Calculated properties

When an O atom (bonded to 2 In, 1 Ga and 1 Zn; 3.10 Å from the defect) at interstitial H (charge -1; as H on metal; nearest metals Zn at 1.6 Å, Zn at 1.8 Å, Ga at 3.0 Å, Zn at 3.4 Å and Zn at 3.4 Å) in melt-quenched amorphous InGaZnO<sub>4</sub> (quench rate 3 K/ps) is calculated with HSE06 on r2SCAN geometries (remark: such values missed their lab check; a learned potential made the glass; usually not the lowest form at this charge; includes a lasting rearrangement of the glass), the oxygen-17 quadrupolar coupling C_Q is -2.68 MHz.